Task: estimate the r2SCAN+rVV10 result for LiSnF3 in P21/c.
Answer: total magnetic moment per atom 0.00 μ_B/atom

Task: estimate the strained cells' levels (r2SCAN, without spin-orbit coupling) result for chalcopyrite-type ZnGeP2 (temperature: 300, bands: hse06, carriers: holes, doping: 19).
Answer: deformation potential E_def of the valence band 1.9 eV

Q: What does r2SCANh give for Mo2O3 in R-3c?
A: The total magnetic moment per atom is 0.00 μ_B/atom.

Task: estimate the PBEsol, harmonic result for Sr2Cd6In in P-3m1 (element: Sr).
Answer: lowest Γ-point optical phonon frequency (PBEsol, negative if imaginary) 53 cm⁻¹, highest Γ-point phonon frequency without LO-TO splitting (PBEsol) 144 cm⁻¹, PBEsol-calculated frequency of the lowest-lying cell-doubling phonon (negative for an unstable mode) 12 cm⁻¹, most negative phonon frequency (PBEsol, 0 if no imaginary modes) 0 cm⁻¹, ω_max (PBEsol phonons) 147 cm⁻¹ and average phonon wavenumber in GGA-PBEsol 85 cm⁻¹

Task: estimate the r2SCAN+rVV10 result for a (102)-oriented surface of Zr2Zn in I4/mmm.
Answer: work function Φ 3.83 eV

Task: estimate the G₀W₀@r2SCAN (with r2SCAN's spin-orbit coupling added) result for Ba2SiTe4 in P21/m.
Answer: calculated Eg^dir (G0W0+SOC) 2.35 eV and calculated ΔEg (direct minus fundamental, SOC-corrected G0W0) 0.06 eV

Q: What does HSE06 give for Pd(HF2)F4 in C2/c?
A: The calculated band-gap energy is 1.72 eV.

Q: What does r2SCAN give for Er2GeSi2 in Immm?
A: The r2SCAN plasma frequency is 4.10 eV, the r2SCAN resistivity of a square wire of width 8 nm at 300 K is 32.1 μΩ-cm, the phonon-limited resistivity at 77 K from the Ziman formula (r2SCAN) is 4.12 μΩ-cm, the electron transport lifetime τtr at 300 K (Drude model, r2SCAN) is 12.2 fs, the temperature coefficient of resistivity (TCR) due to electron-phonon scattering at 300 K is 0.363 % per K and the r2SCAN electrical resistivity anisotropy ratio (max/min) is 1.77.